{"compound": "O vacancy capturing one H in amorphous In-Si-O (In:Si = 5:1)", "method": "HSE06 (relaxed in HSE06)", "remark": "a learned potential made the glass; not checked against measurements; in r2SCAN it would probably ionise first at some sites", "σ(Em,min) over sites, metal-bound H → OH, q = +1 [eV]": 0.49, "std. dev. of the lowest single-hop energy barrier over sites, H migration among metal sites, charge state +1 [eV]": 0.53}
{"compound": "interstitial H in amorphous In-Zn oxide (In:Zn = 1:3)", "method": "r²SCAN", "remark": "a learned potential made the glass; not checked against measurements", "standard deviation over sites of the lowest single-hop barrier for proton transfer to another O, charge +1 [eV]": 0.17}
{"compound": "interstitial H in amorphous In-W oxide (In:W = 5:1)", "method": "HISS", "remark": "a learned potential made the glass; not checked against measurements", "standard deviation over sites of the lowest single-hop barrier for proton transfer to another O, charge +1 [eV]": 0.40}
{"compound": "interstitial H in amorphous In-Sn-Zn oxide (In:Sn:Zn = 1:1:1)", "method": "DD-PBE0", "remark": "a learned potential made the glass; not checked against measurements; in r2SCAN it would probably ionise first at some sites; a larger cell would probably lower r2SCAN's barrier at some sites", "std. dev. of the lowest single-hop energy barrier over sites, H migration among metal sites, charge state -1 [eV]": 0.53}